Computed values

With r2SCAN + a Boltzmann size-effect model, we obtain for Ca2MgPt2 (Immm) ((011) top surface, current in that plane and perpendicular to [100], single crystal with fully diffuse surfaces) (remark: not checked against measurements; its bulk resistivity comes from a calculation that missed its lab check) a resistivity of a 5 nm wide square wire at 295 K of 47.4 μΩ·cm, a resistivity of a 10 nm wide square wire at 295 K of 29.3 μΩ·cm and a resistivity of a 20 nm wide square wire at 295 K of 20.0 μΩ·cm.